| crystal | space group | case | theory | remark | result |
|---|---|---|---|---|---|
| trigonal CN3Nb3W | P3m1, no. 156 | (11-20) face, 4.4 Å thick | r²SCAN+D3(BJ)-ATM | - | average DOS within approximately ±0.2 eV of the Fermi level 0.729 states/eV per atom |
| rhombohedral CHfN6Ti6 | R3m, no. 160 | - | r2SCAN | - | formation enthalpy -1.81 eV atom⁻¹ |
| tetragonal FePtSb2Zr2 | I-42d, no. 122 | V_Pt^0 defect, pure-element reservoirs, 24-atom supercell | SCAN | doubtful: it includes the strain energy of another functional's geometry | ΔE_f 3.34 eV |
| tetragonal AgCaSr | I4mm, no. 107 | (110) face, 10.7 Å thick | SCAN | - | calculated energy band gap 0.00 eV |